Computed values

Cu2HgSiS4 [I-42m, No. 121] by PET-OMAD-S (machine-learned potential) => elastic constant C44 36.55 GPa, highest zone-centre vibration of the computed cell 502.5 cm⁻¹, Poisson's ratio (Hill average) 0.347, longitudinal speed of sound in a polycrystal 4.689 km/s, transverse speed of sound in a polycrystal 2.271 km/s, elastic Debye temperature 286.0 K
La8Co3Pd [R-3m, No. 166] by MACE-MPA-0 (machine-learned potential) => elastic constant C44 14.43 GPa, highest zone-centre vibration of the computed cell 151.5 cm⁻¹, Poisson's ratio (Hill average) 0.329, longitudinal speed of sound in a polycrystal 2.680 km/s, transverse speed of sound in a polycrystal 1.354 km/s, elastic Debye temperature 144.3 K
Sr3Ga3Si2SbO14 [P321, No. 150] by SevenNet-l3i5 (machine-learned potential) => elastic constant C44 47.04 GPa, Poisson's ratio (Hill average) 0.304
Fe2Mn [P-3m1, No. 164] by MEAM (force field) => elastic constant C44 63.00 GPa, Poisson's ratio (Hill average) 0.277, longitudinal speed of sound in a polycrystal 5.685 km/s, transverse speed of sound in a polycrystal 3.158 km/s, elastic Debye temperature 458.5 K
Ba3TiAl2O9 [P-3m1, No. 164] by MACE-MPA-0 (machine-learned potential) => elastic constant C44 72.11 GPa, highest zone-centre vibration of the computed cell 602.9 cm⁻¹, Poisson's ratio (Hill average) 0.279, longitudinal speed of sound in a polycrystal 6.620 km/s, transverse speed of sound in a polycrystal 3.667 km/s, elastic Debye temperature 523.2 K
MgTiTa [P4/nmm, No. 129] by MACE-MPA-0 (machine-learned potential) => elastic constant C44 55.75 GPa, Poisson's ratio (Hill average) 0.329
CuFeSb [P4/nmm, No. 129] by PET-OMat-S (machine-learned potential) => elastic constant C44 47.38 GPa, Poisson's ratio (Hill average) 0.298, longitudinal speed of sound in a polycrystal 4.233 km/s, transverse speed of sound in a polycrystal 2.271 km/s, elastic Debye temperature 299.7 K
Co6BGe2 [P-62m] by SevenNet-0 (machine-learned potential) => elastic constant C44 90.26 GPa, highest zone-centre vibration of the computed cell 525.0 cm⁻¹, Poisson's ratio (Hill average) 0.367, longitudinal speed of sound in a polycrystal 6.068 km/s, transverse speed of sound in a polycrystal 2.778 km/s, elastic Debye temperature 421.9 K
Mn4FeNi5 [P4/mmm, No. 123] by PET-OMat-S (machine-learned potential) => elastic constant C44 102.9 GPa, Poisson's ratio (Hill average) 0.355, longitudinal speed of sound in a polycrystal 5.234 km/s, transverse speed of sound in a polycrystal 2.480 km/s, elastic Debye temperature 362.0 K
Co2AuSn4 [R-3m, No. 166] by MACE-MPA-0 (machine-learned potential) => elastic constant C44 41.82 GPa, Poisson's ratio (Hill average) 0.317, longitudinal speed of sound in a polycrystal 4.036 km/s, transverse speed of sound in a polycrystal 2.089 km/s, elastic Debye temperature 257.2 K
K2AsOF5 [I4mm, No. 107] by SevenNet-l3i5 (machine-learned potential) => elastic constant C44 8.74 GPa, highest zone-centre vibration of the computed cell 843.5 cm⁻¹, Poisson's ratio (Hill average) 0.279, longitudinal speed of sound in a polycrystal 3.021 km/s, transverse speed of sound in a polycrystal 1.673 km/s, elastic Debye temperature 216.4 K
Hf2CBi [P6_3/mmc, No. 194] by SevenNet-0 (machine-learned potential) => elastic constant C44 35.95 GPa, Poisson's ratio (Hill average) 0.324, longitudinal speed of sound in a polycrystal 3.722 km/s, transverse speed of sound in a polycrystal 1.898 km/s, elastic Debye temperature 240.5 K